Simulation summary

Calculations on Rh3Ti (space group Pm-3m) (+3% uniaxial strain along [001], other dimensions held) with optB88-vdW yield a density of states within about 0.2 eV of the Fermi level of 1.003 states/eV per atom, a mean Fermi velocity of 3.823 10⁵ m/s, an energy relative to the unstrained cell of 13.04 meV/atom and a uniaxial stress, positive in tension of 9.780 GPa.